Calculated properties

Q: What does DFT-HSE06 give for B on Si's site next to B on Si's site in 4H-SiC (P63mc) (in its lowest form at each charge) (remark: not checked against measurements)?
A: The hydrostatic strain-induced shift in formation energy for charge state q = 0 at ΔV/V = -1.5% is -218 meV, the hydrostatic strain-induced shift in formation energy for charge state q = 0 at ΔV/V = +1.5% is 206 meV, the change in defect formation energy at -2% biaxial strain in the (001) plane for charge state 0 is -584 meV, the change in defect formation energy at +2% biaxial strain in the (001) plane for charge state 0 is 432 meV, the strain-induced shift in formation energy for the lowest-energy defect orientation, uniaxial stress along [100], -1% strain, q = 0 is -141 meV and the strain-induced shift in formation energy for the lowest-energy defect orientation, uniaxial stress along [100], +1% strain, q = 0 is 27 meV.